compound  case  functional  remark  result
unsupported (001) nanosheet comprising 6 cationic layers of orthorhombic Pca21-Hf0.5Zr0.5O2  c as polar axis, alternating Hf and Zr planes, at -3% biaxial strain, positive face terminated by 1 OH⁻ and negative face by 1 H⁺ per cell of 25 Å²  HSE06 on r2SCAN+rVV10 geometries  not checked against measurements; rough, as the bare film leaves this phase  ΔE_rxn per pair of charges added to the faces (clean-slab reference, H2O consumed, exothermic if negative) 0.207 eV
unsupported (101) nanosheet comprising 5 cationic layers of t-HfO2 (P42/nmc)  indexed with a = 3.6 Å, b = 3.6 Å, c = 5.2 Å, coverage of 5 H2O per 45 Å² on each surface  r2SCAN+rVV10  this method missed its lab check; the bare film is only metastable; it may have no barrier to the lower form; only metastable  adsorption energy per H2O relative to the bare film (negative if favorable) -1.189 eV
unsupported (100) nanosheet comprising 6 cationic layers of antipolar Pbca-ZrO2  indices w.r.t. 10.1×5.3×5.1 Å cell, O swapped for 2 Cl on both sides, 1× per side per 27 Å²  r2SCAN+rVV10  not checked against measurements; the bare film is only metastable  ΔE_rxn per O exchanged for 2 Cl (clean-slab reference, HCl consumed, H2O formed, negative if favored) -1.701 eV; change in ionization potential relative to the bare film (from the bulk VBM, averaged over both surfaces) 1.26 eV